DFT results

hybrid DFT (HSE06) predicts that the complex formed by S at the O position and Fe at the Ga position (SO–FeGa) in monoclinic Ga2O3 (charge 0, spin 5/2, on the O site with 3 Ga at a mean 1.91 Å and the Ga site with 6 O at a mean 2.00 Å, about C1 symmetry, nucleus: S with 2 Ga at 2.18 to 2.28 Å and 1 Fe at 2.31 Å, part of the defect, 2.31 Å from the atom with the most spin) (remark: the isotropic part lacks core polarization) has a smallest-magnitude principal value of the ³³S hyperfine tensor of 3.84 MHz, an intermediate-magnitude principal value of the ³³S hyperfine tensor of 4.53 MHz and a ³³S HFC tensor principal component (largest in magnitude) of 11.8 MHz.
hybrid DFT (HSE06) predicts that the complex formed by S at the N position and Mn at the Ga position (SN–MnGa) in hexagonal GaN (charge 0, spin 5/2, about Cs symmetry, nucleus: S with 3 Ga at 2.23 to 2.25 Å and 1 Mn at 2.33 Å, part of the defect, 2.33 Å from the atom with the most spin) (remark: the isotropic part lacks core polarization) has a smallest-magnitude principal value of the ³³S hyperfine tensor of 5.24 MHz, an intermediate-magnitude principal value of the ³³S hyperfine tensor of 5.35 MHz and a ³³S HFC tensor principal component (largest in magnitude) of 7.35 MHz.